Simulation summary

[PBEsol] Mg3RhGa2 (Immm), -2% uniaxial strain along [100]: density of states within about 0.2 eV of the Fermi level = 0.476 states/eV per atom, energy relative to the unstrained cell = 0.582 meV/atom, uniaxial stress, positive in tension = -0.345 GPa